First-principles data

## Si<sub>3</sub>C(11-20) slab [R3m, #160], t<sub>film</sub> = 6.8 Å
PBE results
surface energy γ: 0.93 J/m2

## orthorhombic MgGeN2 [Pna21], (100) surface, 8.2 Å film
PBEsol results
⟨d<sub>NN</sub>⟩: 1.850 Å
separation of the film's two opposite outermost atomic planes: 6.613 Å
minimum nearest-neighbour distance: 1.756 Å